Simulation summary

At the GGA-PBEsol level, the (010) surface plane of PtPdGeSi (space group Pmc2_1) (thickness t = 12.2 Å) shows a mean NN distance of 2.438 Å, a slab thickness d between the centres of the outermost atoms of 10.91 Å and a minimum nearest-neighbour distance of 2.361 Å.